Calculated properties

formula; method; result
V(110) bonded to BeO(11−20); r2SCAN+rVV10 with HSE06 band edges; n-type Schottky barrier height 4.88 eV
Fm-3m Ir(100) on I4/mmm ZrAl3(001), fit 2; r2SCAN+rVV10; "work of separation (WoS) 7.02 J/m^2; shortest distance across the interface 2.46 Å; contact potential difference Φ(Ir) − Φ(ZrAl3) 1.45 eV"